{"compound": "MgZrPdAg", "space_group": "#216", "system": "(110) face, 13.9 Å film", "method": "PET-MAD-S 1.6 (machine-learned potential)", "surface energy per unit area [J/m2]": 1.29}
{"compound": "Zr5RhZn4", "space_group": "#123", "system": "(110) face, 9.4 Å film", "method": "PBEsol", "surface energy per unit area [J/m2]": 1.85}
{"compound": "LaZnPO", "space_group": "#129", "system": "(100) face, 10.0 Å film", "method": "r2SCAN+rVV10", "surface energy per unit area [J/m2]": 1.19}
{"compound": "CsNaMgO2", "space_group": "#15", "system": "(110) face, 10.0 Å film", "method": "r2SCAN+rVV10", "remark": "doubtful: it includes the strain energy of another functional's geometry", "surface energy per unit area [J/m2]": 0.60}
{"compound": "CoO", "space_group": "P63mc", "system": "(10-10) surface, 14.9 Å film", "method": "BEEF-vdW", "remark": "not the ground state; doubtful: it includes the strain energy of another functional's geometry", "surface energy per unit area [J/m2]": -0.35}
{"compound": "PtHg", "space_group": "#123", "system": "(110) face, 8.4 Å film", "method": "r²SCAN", "surface energy per unit area [J/m2]": 0.96}
{"compound": "LaPtSbO6", "space_group": "#149", "system": "(11-20) face, 5.3 Å film", "method": "vdW-DF2", "remark": "doubtful: it includes the strain energy of another functional's geometry", "surface energy per unit area [J/m2]": 1.33}
{"compound": "RhCo2", "space_group": "#129", "system": "(100) face, 3.9 Å film", "method": "optPBE-vdW", "remark": "doubtful: it includes the strain energy of another functional's geometry", "surface energy per unit area [J/m2]": 2.42}
{"compound": "Hf4SbAsP2", "space_group": "P-6m2", "system": "(11-20) surface, 7.4 Å film", "method": "PET-OMAD-S (machine-learned potential)", "surface energy per unit area [J/m2]": 1.72}
{"compound": "AgTeSe4", "space_group": "#13", "system": "(010) face, 7.9 Å film", "method": "r²SCAN", "remark": "doubtful: it includes the strain energy of another functional's geometry", "surface energy per unit area [J/m2]": 0.38}
{"compound": "Rb2AsOF5", "space_group": "#107", "system": "(100) face, 5.9 Å film", "method": "N12", "remark": "doubtful: it includes the strain energy of another functional's geometry", "surface energy per unit area [J/m2]": 0.10}
{"compound": "CrRu3", "space_group": "#194", "system": "(0001) face, 8.4 Å film", "method": "WC", "remark": "doubtful: it includes the strain energy of another functional's geometry", "surface energy per unit area [J/m2]": 2.86}
{"compound": "Ti3Ga", "space_group": "#221", "system": "(111) face, 6.9 Å film", "method": "r2SCAN+SOC", "surface energy per unit area [J/m2]": 2.06}
{"compound": "PtNi4", "space_group": "#87", "system": "(110) face, 8.0 Å film", "method": "PBEsol", "surface energy per unit area [J/m2]": 2.66}
{"compound": "W4Ni9", "space_group": "#166", "system": "(10-11) face, 11.8 Å film", "method": "GAM", "remark": "doubtful: it includes the strain energy of another functional's geometry", "surface energy per unit area [J/m2]": 2.86}
{"compound": "MgPd2As", "space_group": "Cmcm", "system": "(001) surface, 3.6 Å film", "method": "r²SCAN", "surface energy per unit area [J/m2]": 1.35}
{"compound": "Pd4Au2Cu5", "space_group": "#12", "system": "(100) face, 12.8 Å film", "method": "HSE06", "remark": "doubtful: it includes the strain energy of another functional's geometry", "surface energy per unit area [J/m2]": 1.47}
{"compound": "Y6N5F", "space_group": "#12", "system": "(010) face, 15.5 Å film", "method": "SevenNet-0 (machine-learned potential)", "surface energy per unit area [J/m2]": 1.90}
{"compound": "Ag4Al5", "space_group": "#2", "system": "(001) face, 13.5 Å film", "method": "PBEsol", "surface energy per unit area [J/m2]": 0.88}
{"compound": "AlBP2", "space_group": "#31", "system": "(100) face, 5.2 Å film", "method": "r²SCAN", "surface energy per unit area [J/m2]": 0.89}
{"compound": "Ti2WAl", "space_group": "#123", "system": "(110) face, 11.4 Å film", "method": "LDA", "remark": "doubtful: it includes the strain energy of another functional's geometry", "surface energy per unit area [J/m2]": 2.48}
{"compound": "CaIrP", "space_group": "#198", "system": "(001) face, 9.2 Å film", "method": "HSE12s", "remark": "doubtful: it includes the strain energy of another functional's geometry", "surface energy per unit area [J/m2]": 1.48}
{"compound": "NbRuNiAl", "space_group": "#119", "system": "(100) face, 4.0 Å film", "method": "PET-OMat-S (machine-learned potential)", "surface energy per unit area [J/m2]": 2.03}
{"compound": "Ta5W4Pt", "space_group": "#123", "system": "(110) face, 4.6 Å film", "method": "SG4", "remark": "doubtful: it includes the strain energy of another functional's geometry", "surface energy per unit area [J/m2]": 2.98}